Relaxed structures from a DFT study of these cases:
- dicarbonyl(cyclopentadienyl)(ethyl)ruthenium adsorbed on bare TiN(100)
- the reaction RuCpEt(CO)2 → RuC9H10O2* (in which its C bonds to the surface's N; RuCpEt(CO)2 = dicarbonyl(cyclopentadienyl)(ethyl)ruthenium) on bare TiN(100)
- the reaction RuCpEt(CO)2 → Ru(C5H5)Et(CO)* + CO* (RuCpEt(CO)2 = dicarbonyl(cyclopentadienyl)(ethyl)ruthenium) on bare TiN(100)
- the reaction RuCpEt(CO)2 → Ru(C5H5)(CO)2* + Et* (RuCpEt(CO)2 = dicarbonyl(cyclopentadienyl)(ethyl)ruthenium) on bare TiN(100)
- the reaction RuCpEt(CO)2 → C9H9O2Ru* + H* (by C-H scission, with the H going to the surface's N; RuCpEt(CO)2 = dicarbonyl(cyclopentadienyl)(ethyl)ruthenium) on bare TiN(100)

They can include metastable forms and reference structures, such as a clean host or a free molecule. Learned potentials proposed many of the starting structures, and made any amorphous part.

A slab (C9H10N52O2RuTi52), relaxed in r2SCAN+rVV10 with the first 52 atoms held:
126
Lattice="10.77 0 0 0 10.77 0 0 0 27.5" pbc="T T F"
N 0 0 6
Ti 2.071 0.414 6
N 4.142 0.828 6
Ti 6.214 1.243 6
N 8.285 1.657 6
Ti 10.356 2.071 6
N 1.657 2.485 6
Ti 3.728 2.9 6
N 5.799 3.314 6
Ti 7.87 3.728 6
N 9.942 4.142 6
Ti 1.243 4.557 6
N 3.314 4.971 6
Ti 5.385 5.385 6
N 7.456 5.799 6
Ti 9.527 6.214 6
N 0.828 6.628 6
Ti 2.9 7.042 6
N 4.971 7.456 6
Ti 7.042 7.87 6
N 9.113 8.285 6
Ti 0.414 8.699 6
N 2.485 9.113 6
Ti 4.557 9.527 6
N 6.628 9.942 6
Ti 8.699 10.356 6
Ti 0 0 8.112
N 2.071 0.414 8.112
Ti 4.142 0.828 8.112
N 6.214 1.243 8.112
Ti 8.285 1.657 8.112
N 10.356 2.071 8.112
Ti 1.657 2.485 8.112
N 3.728 2.9 8.112
Ti 5.799 3.314 8.112
N 7.87 3.728 8.112
Ti 9.942 4.142 8.112
N 1.243 4.557 8.112
Ti 3.314 4.971 8.112
N 5.385 5.385 8.112
Ti 7.456 5.799 8.112
N 9.527 6.214 8.112
Ti 0.828 6.628 8.112
N 2.9 7.042 8.112
Ti 4.971 7.456 8.112
N 7.042 7.87 8.112
Ti 9.113 8.285 8.112
N 0.414 8.699 8.112
Ti 2.485 9.113 8.112
N 4.557 9.527 8.112
Ti 6.628 9.942 8.112
N 8.699 10.356 8.112
Ti 2.074 0.414 10.222
N 4.143 0.831 10.24
Ti 6.226 1.203 10.23
N 8.282 1.652 10.249
Ti 10.337 2.064 10.235
N 1.654 2.486 10.24
Ti 3.733 2.906 10.222
N 5.799 3.312 10.243
Ti 7.868 3.698 10.232
N 9.939 4.136 10.241
Ti 1.243 4.558 10.227
N 3.316 4.977 10.241
Ti 5.387 5.412 10.23
N 7.456 5.8 10.243
Ti 9.523 6.204 10.221
N 0.832 6.629 10.239
Ti 2.919 7.052 10.237
N 4.973 7.461 10.248
Ti 7.026 7.909 10.226
N 9.112 8.283 10.243
Ti 0.415 8.699 10.221
N 2.493 9.118 10.243
Ti 4.593 9.528 10.234
Ti 8.66 10.359 10.233
N 10.763 10.767 10.244
N 6.628 9.941 10.281
Ti 0.009 0.004 12.233
Ti 4.132 0.838 12.238
Ti 1.656 2.491 12.232
Ti 5.795 3.326 12.229
Ti 9.938 4.135 12.237
Ti 3.315 4.979 12.236
Ti 7.462 5.789 12.228
Ti 0.829 6.624 12.232
Ti 9.12 8.28 12.227
Ti 2.475 9.112 12.236
N 6.168 1.267 12.31
Ti 8.278 1.64 12.341
Ti 4.984 7.463 12.341
N 7.09 7.845 12.316
N 4.517 9.563 12.315
N 8.733 10.323 12.327
N 2.063 0.419 12.381
N 10.36 2.067 12.38
N 3.722 2.911 12.381
N 7.866 3.731 12.375
N 1.242 4.557 12.388
N 5.39 5.382 12.372
N 9.533 6.205 12.387
N 2.894 7.046 12.38
N 0.42 8.696 12.388
Ti 6.627 9.932 12.731
C 5.786 8.766 14.444
C 7.342 0.419 14.476
H 4.607 0.871 14.511
O 8.067 1.408 14.465
O 5.165 7.704 14.451
H 3.276 9.535 15.064
C 4.659 0.385 15.499
Ru 6.477 10.019 15.642
H 2.496 0.223 15.694
C 3.391 10.364 15.77
H 4.755 1.219 16.202
H 7.858 7.523 16.62
H 9.309 9.791 16.661
H 3.401 9.921 16.769
C 7.531 8.478 17.002
C 8.298 9.678 17.024
C 6.257 8.756 17.567
C 7.503 10.703 17.605
H 7.794 0.962 17.749
H 5.442 8.058 17.676
C 6.235 10.137 17.91
H 5.398 10.664 18.343

A slab (C9H10N52O2RuTi52), relaxed in r2SCAN+rVV10 with the first 52 atoms held:
126
Lattice="10.77 0 0 0 10.77 0 0 0 27.5" pbc="T T F"
N 0 0 6
Ti 2.071 0.414 6
N 4.142 0.828 6
Ti 6.214 1.243 6
N 8.285 1.657 6
Ti 10.356 2.071 6
N 1.657 2.485 6
Ti 3.728 2.9 6
N 5.799 3.314 6
Ti 7.87 3.728 6
N 9.942 4.142 6
Ti 1.243 4.557 6
N 3.314 4.971 6
Ti 5.385 5.385 6
N 7.456 5.799 6
Ti 9.527 6.214 6
N 0.828 6.628 6
Ti 2.9 7.042 6
N 4.971 7.456 6
Ti 7.042 7.87 6
N 9.113 8.285 6
Ti 0.414 8.699 6
N 2.485 9.113 6
Ti 4.557 9.527 6
N 6.628 9.942 6
Ti 8.699 10.356 6
Ti 0 0 8.112
N 2.071 0.414 8.112
Ti 4.142 0.828 8.112
N 6.214 1.243 8.112
Ti 8.285 1.657 8.112
N 10.356 2.071 8.112
Ti 1.657 2.485 8.112
N 3.728 2.9 8.112
Ti 5.799 3.314 8.112
N 7.87 3.728 8.112
Ti 9.942 4.142 8.112
N 1.243 4.557 8.112
Ti 3.314 4.971 8.112
N 5.385 5.385 8.112
Ti 7.456 5.799 8.112
N 9.527 6.214 8.112
Ti 0.828 6.628 8.112
N 2.9 7.042 8.112
Ti 4.971 7.456 8.112
N 7.042 7.87 8.112
Ti 9.113 8.285 8.112
N 0.414 8.699 8.112
Ti 2.485 9.113 8.112
N 4.557 9.527 8.112
Ti 6.628 9.942 8.112
N 8.699 10.356 8.112
Ti 2.073 0.413 10.226
N 4.144 0.825 10.241
Ti 6.214 1.24 10.224
N 8.285 1.654 10.241
Ti 10.355 2.067 10.225
N 1.657 2.485 10.24
Ti 3.727 2.902 10.223
N 5.798 3.317 10.238
Ti 7.869 3.735 10.229
N 9.941 4.145 10.239
Ti 1.241 4.557 10.225
N 3.314 4.973 10.24
Ti 5.387 5.399 10.234
N 7.455 5.8 10.248
Ti 9.518 6.226 10.231
N 0.829 6.628 10.241
Ti 2.91 7.045 10.229
N 4.973 7.457 10.244
Ti 7.043 7.865 10.246
N 9.111 8.284 10.244
Ti 0.406 8.697 10.23
N 2.485 9.112 10.242
Ti 4.562 9.514 10.233
N 6.629 9.939 10.243
Ti 8.702 10.34 10.234
N 0 10.768 10.241
Ti 0 0.001 12.237
Ti 4.143 0.826 12.235
Ti 8.285 1.655 12.234
Ti 1.658 2.485 12.235
Ti 5.795 3.312 12.226
Ti 9.945 4.143 12.227
Ti 3.311 4.969 12.233
Ti 0.832 6.627 12.233
Ti 2.484 9.114 12.236
Ti 6.629 9.945 12.237
Ti 7.457 5.793 12.262
Ti 4.96 7.456 12.291
Ti 9.123 8.286 12.291
N 2.072 0.416 12.391
N 6.213 1.245 12.396
N 10.356 2.072 12.397
N 3.727 2.899 12.392
N 7.871 3.724 12.389
N 1.242 4.555 12.392
N 5.381 5.372 12.374
N 9.535 6.203 12.373
N 2.891 7.039 12.38
N 7.041 7.875 12.364
N 0.424 8.701 12.38
N 4.553 9.538 12.385
N 8.699 10.366 12.385
O 5.047 7.347 14.636
O 9.085 8.15 14.626
H 6.604 3.328 14.974
H 9.225 3.85 15.033
C 8.496 7.281 15.141
C 5.925 6.774 15.153
C 7.137 3.777 15.799
C 8.525 4.053 15.83
Ru 7.401 6.085 15.995
H 6.716 8.56 16.915
C 6.579 4.174 17.051
C 8.836 4.625 17.101
H 5.543 4.09 17.339
H 9.812 4.938 17.435
C 7.105 7.677 17.423
H 9.137 8.438 17.555
C 7.63 4.696 17.845
H 6.315 7.311 18.083
C 8.356 8.036 18.203
H 8.782 7.179 18.73
H 7.525 5.101 18.839
H 8.132 8.802 18.956

A slab (C9H10N52O2RuTi52), relaxed in r2SCAN+rVV10 with the first 52 atoms held:
126
Lattice="10.77 0 0 0 10.77 0 0 0 27.5" pbc="T T F"
N 0 0 6
Ti 2.071 0.414 6
N 4.142 0.828 6
Ti 6.214 1.243 6
N 8.285 1.657 6
Ti 10.356 2.071 6
N 1.657 2.485 6
Ti 3.728 2.9 6
N 5.799 3.314 6
Ti 7.87 3.728 6
N 9.942 4.142 6
Ti 1.243 4.557 6
N 3.314 4.971 6
Ti 5.385 5.385 6
N 7.456 5.799 6
Ti 9.527 6.214 6
N 0.828 6.628 6
Ti 2.9 7.042 6
N 4.971 7.456 6
Ti 7.042 7.87 6
N 9.113 8.285 6
Ti 0.414 8.699 6
N 2.485 9.113 6
Ti 4.557 9.527 6
N 6.628 9.942 6
Ti 8.699 10.356 6
Ti 0 0 8.112
N 2.071 0.414 8.112
Ti 4.142 0.828 8.112
N 6.214 1.243 8.112
Ti 8.285 1.657 8.112
N 10.356 2.071 8.112
Ti 1.657 2.485 8.112
N 3.728 2.9 8.112
Ti 5.799 3.314 8.112
N 7.87 3.728 8.112
Ti 9.942 4.142 8.112
N 1.243 4.557 8.112
Ti 3.314 4.971 8.112
N 5.385 5.385 8.112
Ti 7.456 5.799 8.112
N 9.527 6.214 8.112
Ti 0.828 6.628 8.112
N 2.9 7.042 8.112
Ti 4.971 7.456 8.112
N 7.042 7.87 8.112
Ti 9.113 8.285 8.112
N 0.414 8.699 8.112
Ti 2.485 9.113 8.112
N 4.557 9.527 8.112
Ti 6.628 9.942 8.112
N 8.699 10.356 8.112
Ti 2.064 0.412 10.23
N 4.145 0.828 10.241
Ti 6.228 1.245 10.233
N 8.285 1.655 10.243
Ti 10.344 2.062 10.232
N 1.654 2.484 10.239
Ti 3.731 2.899 10.224
N 5.801 3.314 10.241
Ti 7.873 3.721 10.229
N 9.941 4.143 10.241
Ti 1.242 4.555 10.225
N 3.314 4.97 10.24
Ti 5.386 5.387 10.226
N 7.457 5.799 10.242
Ti 9.525 6.223 10.229
N 0.827 6.627 10.24
Ti 2.898 7.041 10.223
N 4.974 7.458 10.241
Ti 7.055 7.876 10.233
N 9.112 8.287 10.244
Ti 0.4 8.7 10.234
N 2.483 9.112 10.238
Ti 4.559 9.528 10.224
N 6.63 9.943 10.243
Ti 8.704 10.356 10.246
N 10.769 10.769 10.247
Ti 4.145 0.829 12.233
Ti 1.658 2.487 12.228
Ti 5.796 3.315 12.236
Ti 9.943 4.145 12.233
Ti 3.314 4.971 12.235
Ti 7.455 5.798 12.236
Ti 0.83 6.625 12.233
Ti 4.973 7.456 12.235
Ti 2.488 9.107 12.226
Ti 6.624 9.941 12.236
Ti 0.004 0.001 12.26
Ti 8.28 1.668 12.287
Ti 9.115 8.274 12.29
N 2.075 0.415 12.389
N 6.203 1.243 12.383
N 10.365 2.078 12.378
N 3.727 2.9 12.396
N 7.867 3.738 12.379
N 1.245 4.556 12.394
N 5.383 5.386 12.391
N 9.53 6.205 12.381
N 2.901 7.04 12.392
N 7.032 7.867 12.387
N 0.427 8.695 12.375
N 4.555 9.527 12.396
N 8.694 10.355 12.368
O 8.36 1.64 14.639
O 9.245 8.363 14.647
H 2.437 10.25 14.885
C 9.207 1.039 15.173
H 1.699 2.034 15.151
C 9.788 9.259 15.162
C 1.975 10.678 15.761
C 1.584 1.262 15.898
Ru 10.43 10.748 16.025
H 7.99 9.954 16.949
C 1.657 10.004 16.978
C 1.02 1.435 17.198
H 1.832 8.96 17.189
C 8.867 10.353 17.46
H 0.64 2.357 17.609
H 8.062 1.592 17.664
C 1.07 0.177 17.857
H 9.262 9.554 18.09
C 8.478 0.796 18.284
H 9.323 1.219 18.831
H 0.7 10.74 18.849
H 7.715 0.528 19.025

A slab (C9H10N52O2RuTi52), relaxed in r2SCAN+rVV10 with the first 52 atoms held:
126
Lattice="10.77 0 0 0 10.77 0 0 0 27.5" pbc="T T F"
N 0 0 6
Ti 2.071 0.414 6
N 4.142 0.828 6
Ti 6.214 1.243 6
N 8.285 1.657 6
Ti 10.356 2.071 6
N 1.657 2.485 6
Ti 3.728 2.9 6
N 5.799 3.314 6
Ti 7.87 3.728 6
N 9.942 4.142 6
Ti 1.243 4.557 6
N 3.314 4.971 6
Ti 5.385 5.385 6
N 7.456 5.799 6
Ti 9.527 6.214 6
N 0.828 6.628 6
Ti 2.9 7.042 6
N 4.971 7.456 6
Ti 7.042 7.87 6
N 9.113 8.285 6
Ti 0.414 8.699 6
N 2.485 9.113 6
Ti 4.557 9.527 6
N 6.628 9.942 6
Ti 8.699 10.356 6
Ti 0 0 8.112
N 2.071 0.414 8.112
Ti 4.142 0.828 8.112
N 6.214 1.243 8.112
Ti 8.285 1.657 8.112
N 10.356 2.071 8.112
Ti 1.657 2.485 8.112
N 3.728 2.9 8.112
Ti 5.799 3.314 8.112
N 7.87 3.728 8.112
Ti 9.942 4.142 8.112
N 1.243 4.557 8.112
Ti 3.314 4.971 8.112
N 5.385 5.385 8.112
Ti 7.456 5.799 8.112
N 9.527 6.214 8.112
Ti 0.828 6.628 8.112
N 2.9 7.042 8.112
Ti 4.971 7.456 8.112
N 7.042 7.87 8.112
Ti 9.113 8.285 8.112
N 0.414 8.699 8.112
Ti 2.485 9.113 8.112
N 4.557 9.527 8.112
Ti 6.628 9.942 8.112
N 8.699 10.356 8.112
Ti 2.074 0.398 10.231
N 4.143 0.827 10.241
Ti 6.215 1.243 10.227
N 8.286 1.655 10.242
Ti 10.356 2.07 10.227
N 1.657 2.483 10.241
Ti 3.728 2.896 10.224
N 5.8 3.314 10.24
Ti 7.872 3.732 10.226
N 9.941 4.145 10.24
Ti 1.24 4.562 10.224
N 3.313 4.973 10.241
Ti 5.384 5.386 10.225
N 7.456 5.801 10.241
Ti 9.527 6.226 10.236
N 0.827 6.63 10.236
Ti 2.892 7.055 10.233
N 4.971 7.457 10.242
Ti 7.051 7.873 10.229
N 9.116 8.286 10.249
Ti 0.414 8.696 10.245
N 2.483 9.112 10.25
Ti 4.549 9.525 10.23
N 6.627 9.941 10.241
Ti 8.704 10.344 10.23
N 0.001 10.768 10.244
Ti 0.001 0 12.237
Ti 4.143 0.831 12.236
Ti 8.285 1.658 12.235
Ti 1.658 2.484 12.232
Ti 5.799 3.314 12.235
Ti 9.943 4.142 12.239
Ti 3.316 4.969 12.232
Ti 7.454 5.798 12.235
Ti 0.828 6.624 12.236
Ti 4.971 7.454 12.235
Ti 6.626 9.944 12.234
Ti 9.101 8.286 12.303
Ti 2.496 9.117 12.305
N 2.071 0.426 12.379
N 6.214 1.245 12.392
N 10.357 2.072 12.393
N 3.728 2.9 12.393
N 7.869 3.729 12.393
N 1.245 4.55 12.37
N 5.385 5.384 12.391
N 9.528 6.204 12.377
N 2.905 7.031 12.376
N 7.032 7.869 12.379
N 0.413 8.7 12.368
N 4.565 9.53 12.381
N 8.695 10.368 12.377
H 1.269 6.204 14.525
O 9.159 8.314 14.601
O 2.4 9.093 14.614
H 0.138 4.057 15.06
H 9.714 5.368 15.055
C 9.943 8.106 15.446
C 1.759 8.618 15.47
C 10.601 4.984 15.567
C 0.962 5.995 15.556
H 1.861 5.587 16.029
H 10.299 4.713 16.582
Ru 0.557 7.818 16.603
H 0.968 5.534 18.562
C 0.766 6.593 18.592
H 9.307 6.672 18.576
C 10.252 7.191 18.591
H 2.812 7.482 18.634
C 1.742 7.621 18.623
C 10.434 8.608 18.603
C 1.055 8.871 18.625
H 9.648 9.347 18.598
H 1.516 9.847 18.635

A slab (C9H10N52O2RuTi52), relaxed in r2SCAN+rVV10 with the first 52 atoms held:
126
Lattice="10.77 0 0 0 10.77 0 0 0 27.5" pbc="T T F"
N 0 0 6
Ti 2.071 0.414 6
N 4.142 0.828 6
Ti 6.214 1.243 6
N 8.285 1.657 6
Ti 10.356 2.071 6
N 1.657 2.485 6
Ti 3.728 2.9 6
N 5.799 3.314 6
Ti 7.87 3.728 6
N 9.942 4.142 6
Ti 1.243 4.557 6
N 3.314 4.971 6
Ti 5.385 5.385 6
N 7.456 5.799 6
Ti 9.527 6.214 6
N 0.828 6.628 6
Ti 2.9 7.042 6
N 4.971 7.456 6
Ti 7.042 7.87 6
N 9.113 8.285 6
Ti 0.414 8.699 6
N 2.485 9.113 6
Ti 4.557 9.527 6
N 6.628 9.942 6
Ti 8.699 10.356 6
Ti 0 0 8.112
N 2.071 0.414 8.112
Ti 4.142 0.828 8.112
N 6.214 1.243 8.112
Ti 8.285 1.657 8.112
N 10.356 2.071 8.112
Ti 1.657 2.485 8.112
N 3.728 2.9 8.112
Ti 5.799 3.314 8.112
N 7.87 3.728 8.112
Ti 9.942 4.142 8.112
N 1.243 4.557 8.112
Ti 3.314 4.971 8.112
N 5.385 5.385 8.112
Ti 7.456 5.799 8.112
N 9.527 6.214 8.112
Ti 0.828 6.628 8.112
N 2.9 7.042 8.112
Ti 4.971 7.456 8.112
N 7.042 7.87 8.112
Ti 9.113 8.285 8.112
N 0.414 8.699 8.112
Ti 2.485 9.113 8.112
N 4.557 9.527 8.112
Ti 6.628 9.942 8.112
N 8.699 10.356 8.112
N 10.767 -0.001 10.239
Ti 2.073 0.415 10.224
N 4.145 0.83 10.243
Ti 6.218 1.243 10.246
N 8.283 1.656 10.247
Ti 10.349 2.07 10.229
N 1.659 2.485 10.241
Ti 3.743 2.902 10.234
N 5.8 3.312 10.243
Ti 7.858 3.72 10.232
N 9.939 4.141 10.238
Ti 1.246 4.556 10.224
N 3.316 4.971 10.241
Ti 5.387 5.378 10.23
N 7.455 5.8 10.241
Ti 9.527 6.212 10.225
N 0.829 6.627 10.24
Ti 2.9 7.043 10.226
N 4.971 7.456 10.242
Ti 7.039 7.88 10.229
N 9.111 8.285 10.24
Ti 0.412 8.698 10.223
N 2.488 9.115 10.241
Ti 4.57 9.533 10.233
N 6.627 9.944 10.243
Ti 8.685 10.357 10.234
Ti 4.139 0.829 12.236
Ti 1.659 2.486 12.234
Ti 9.942 4.145 12.226
Ti 3.311 4.971 12.237
Ti 7.457 5.802 12.233
Ti 0.829 6.628 12.235
Ti 4.97 7.455 12.236
Ti 9.115 8.282 12.233
Ti 2.487 9.113 12.235
Ti 0.002 10.766 12.227
Ti 8.29 1.658 12.26
Ti 5.796 3.324 12.287
Ti 6.628 9.931 12.289
N 2.069 0.414 12.396
N 6.208 1.243 12.368
N 10.36 2.072 12.39
N 3.718 2.9 12.385
N 7.88 3.735 12.377
N 1.241 4.557 12.396
N 5.382 5.394 12.38
N 9.529 6.213 12.393
N 2.898 7.043 12.391
N 7.045 7.862 12.381
N 0.415 8.698 12.392
N 4.546 9.524 12.386
N 8.711 10.352 12.375
O 6.749 10.019 14.637
O 5.9 3.292 14.651
H 10.746 0.901 15.002
H 10.127 3.5 15.002
C 7.312 0.137 15.147
C 6.752 2.688 15.171
C 10.282 1.436 15.817
C 9.954 2.812 15.815
Ru 7.974 1.612 16.014
H 5.442 1.231 16.955
C 9.906 0.892 17.083
C 9.374 3.132 17.08
H 9.023 4.104 17.391
H 10.033 10.639 17.398
C 6.412 1.224 17.453
H 6.528 9.826 17.555
C 9.35 1.945 17.855
H 6.436 2.085 18.124
C 6.594 10.693 18.214
H 7.557 10.639 18.727
H 8.948 1.854 18.852
H 5.814 10.582 18.976

A slab (C9H10N52O2RuTi52), relaxed in r2SCAN+rVV10 with the first 52 atoms held:
126
Lattice="10.77 0 0 0 10.77 0 0 0 27.5" pbc="T T F"
N 0 0 6
Ti 2.071 0.414 6
N 4.142 0.828 6
Ti 6.214 1.243 6
N 8.285 1.657 6
Ti 10.356 2.071 6
N 1.657 2.485 6
Ti 3.728 2.9 6
N 5.799 3.314 6
Ti 7.87 3.728 6
N 9.942 4.142 6
Ti 1.243 4.557 6
N 3.314 4.971 6
Ti 5.385 5.385 6
N 7.456 5.799 6
Ti 9.527 6.214 6
N 0.828 6.628 6
Ti 2.9 7.042 6
N 4.971 7.456 6
Ti 7.042 7.87 6
N 9.113 8.285 6
Ti 0.414 8.699 6
N 2.485 9.113 6
Ti 4.557 9.527 6
N 6.628 9.942 6
Ti 8.699 10.356 6
Ti 0 0 8.112
N 2.071 0.414 8.112
Ti 4.142 0.828 8.112
N 6.214 1.243 8.112
Ti 8.285 1.657 8.112
N 10.356 2.071 8.112
Ti 1.657 2.485 8.112
N 3.728 2.9 8.112
Ti 5.799 3.314 8.112
N 7.87 3.728 8.112
Ti 9.942 4.142 8.112
N 1.243 4.557 8.112
Ti 3.314 4.971 8.112
N 5.385 5.385 8.112
Ti 7.456 5.799 8.112
N 9.527 6.214 8.112
Ti 0.828 6.628 8.112
N 2.9 7.042 8.112
Ti 4.971 7.456 8.112
N 7.042 7.87 8.112
Ti 9.113 8.285 8.112
N 0.414 8.699 8.112
Ti 2.485 9.113 8.112
N 4.557 9.527 8.112
Ti 6.628 9.942 8.112
N 8.699 10.356 8.112
N 10.768 0.003 10.243
Ti 2.067 0.446 10.225
N 4.141 0.831 10.243
Ti 6.203 1.264 10.236
N 8.287 1.664 10.246
Ti 10.378 2.09 10.235
N 1.657 2.486 10.246
Ti 3.706 2.894 10.229
N 5.796 3.314 10.249
Ti 7.875 3.748 10.245
Ti 1.233 4.524 10.23
N 3.315 4.968 10.241
Ti 5.41 5.372 10.233
Ti 9.512 6.196 10.236
N 0.828 6.619 10.242
Ti 2.904 7.035 10.223
N 4.972 7.452 10.24
Ti 7.045 7.848 10.227
N 9.114 8.282 10.24
Ti 0.415 8.699 10.226
N 2.485 9.118 10.24
Ti 4.555 9.533 10.23
N 6.626 9.943 10.238
Ti 8.696 10.357 10.225
N 9.94 4.142 10.25
N 7.458 5.798 10.268
Ti 10.767 -0.001 12.235
Ti 8.275 1.652 12.235
Ti 3.307 4.971 12.229
Ti 0.833 6.638 12.228
Ti 4.97 7.454 12.234
Ti 9.113 8.283 12.235
Ti 2.487 9.103 12.229
Ti 6.626 9.948 12.227
N 2.066 0.399 12.338
Ti 4.142 0.828 12.256
N 3.73 2.906 12.331
Ti 5.8 3.312 12.302
N 7.873 3.714 12.34
Ti 9.956 4.14 12.311
N 5.367 5.394 12.338
N 9.542 6.23 12.34
N 7.039 7.884 12.347
N 6.214 1.236 12.382
N 10.355 2.059 12.371
N 1.25 4.562 12.366
Ti 7.453 5.814 12.396
N 2.899 7.041 12.389
N 0.417 8.7 12.393
N 4.554 9.525 12.394
N 8.696 10.354 12.392
Ti 1.663 2.478 12.513
O 5.846 3.479 14.585
O 9.811 4.286 14.589
H 3.967 1.553 14.653
C 1.929 2.349 14.656
H 2.704 0.335 14.948
C 6.447 4.443 14.916
C 8.882 4.939 14.914
H 5.559 8.297 14.882
H 8.198 8.831 14.895
H 2.174 3.368 14.986
C 2.993 1.372 15.142
H 0.957 2.112 15.108
Ru 7.418 5.897 15.392
C 6.283 7.913 15.588
C 7.674 8.196 15.596
H 3.21 1.447 16.215
C 5.996 7.106 16.727
C 8.24 7.564 16.74
H 5.024 6.725 16.999
H 9.281 7.593 17.024
C 7.203 6.897 17.448
H 7.312 6.333 18.36

A slab (C9H10N52O2RuTi52), relaxed in r2SCAN+rVV10 with the first 52 atoms held:
126
Lattice="10.77 0 0 0 10.77 0 0 0 27.5" pbc="T T F"
N 0 0 6
Ti 2.071 0.414 6
N 4.142 0.828 6
Ti 6.214 1.243 6
N 8.285 1.657 6
Ti 10.356 2.071 6
N 1.657 2.485 6
Ti 3.728 2.9 6
N 5.799 3.314 6
Ti 7.87 3.728 6
N 9.942 4.142 6
Ti 1.243 4.557 6
N 3.314 4.971 6
Ti 5.385 5.385 6
N 7.456 5.799 6
Ti 9.527 6.214 6
N 0.828 6.628 6
Ti 2.9 7.042 6
N 4.971 7.456 6
Ti 7.042 7.87 6
N 9.113 8.285 6
Ti 0.414 8.699 6
N 2.485 9.113 6
Ti 4.557 9.527 6
N 6.628 9.942 6
Ti 8.699 10.356 6
Ti 0 0 8.112
N 2.071 0.414 8.112
Ti 4.142 0.828 8.112
N 6.214 1.243 8.112
Ti 8.285 1.657 8.112
N 10.356 2.071 8.112
Ti 1.657 2.485 8.112
N 3.728 2.9 8.112
Ti 5.799 3.314 8.112
N 7.87 3.728 8.112
Ti 9.942 4.142 8.112
N 1.243 4.557 8.112
Ti 3.314 4.971 8.112
N 5.385 5.385 8.112
Ti 7.456 5.799 8.112
N 9.527 6.214 8.112
Ti 0.828 6.628 8.112
N 2.9 7.042 8.112
Ti 4.971 7.456 8.112
N 7.042 7.87 8.112
Ti 9.113 8.285 8.112
N 0.414 8.699 8.112
Ti 2.485 9.113 8.112
N 4.557 9.527 8.112
Ti 6.628 9.942 8.112
N 8.699 10.356 8.112
N 0 0 10.24
Ti 2.071 0.416 10.223
N 4.142 0.831 10.239
Ti 6.212 1.249 10.229
N 8.283 1.66 10.239
Ti 10.355 2.071 10.225
N 1.657 2.487 10.24
Ti 3.729 2.913 10.234
N 5.798 3.315 10.246
Ti 7.862 3.74 10.231
N 9.942 4.143 10.241
Ti 1.252 4.559 10.228
N 3.316 4.972 10.243
Ti 5.386 5.381 10.246
N 7.454 5.799 10.243
Ti 9.519 6.211 10.229
N 0.828 6.627 10.242
Ti 2.905 7.029 10.233
N 4.972 7.454 10.243
Ti 7.044 7.856 10.234
N 9.113 8.283 10.241
Ti 0.416 8.699 10.226
N 2.487 9.11 10.241
Ti 4.558 9.524 10.224
N 6.628 9.939 10.242
Ti 8.698 10.352 10.224
Ti 0.001 -0.001 12.235
Ti 4.14 0.826 12.228
Ti 8.288 1.657 12.227
Ti 1.655 2.483 12.233
Ti 9.945 4.141 12.232
Ti 0.827 6.63 12.235
Ti 4.971 7.459 12.238
Ti 9.113 8.287 12.236
Ti 2.486 9.111 12.235
Ti 6.628 9.94 12.235
Ti 5.799 3.31 12.256
Ti 3.301 4.971 12.288
Ti 7.469 5.801 12.288
N 2.07 0.413 12.393
N 6.214 1.239 12.394
N 10.355 2.069 12.393
N 3.725 2.888 12.377
N 7.877 3.718 12.376
N 1.233 4.554 12.379
N 5.384 5.39 12.368
N 9.537 6.216 12.379
N 2.896 7.052 12.385
N 7.042 7.881 12.386
N 0.415 8.701 12.391
N 4.556 9.529 12.395
N 8.7 10.357 12.396
O 3.349 4.885 14.632
O 7.456 5.691 14.631
H 7.478 1.482 15.041
H 4.854 0.99 15.067
C 4.24 4.381 15.194
C 6.825 4.885 15.193
C 5.42 1.427 15.876
C 6.809 1.688 15.863
Ru 5.708 3.724 16.07
H 4.244 6.763 16.415
H 5.974 7.092 16.441
C 5.143 6.701 17.032
C 4.904 1.831 17.146
C 7.167 2.254 17.125
H 8.156 2.558 17.428
H 3.878 1.754 17.468
C 5.405 5.29 17.524
C 5.988 2.337 17.908
H 5.002 7.382 17.879
H 4.567 4.939 18.131
H 6.305 5.266 18.143
H 5.92 2.747 18.904
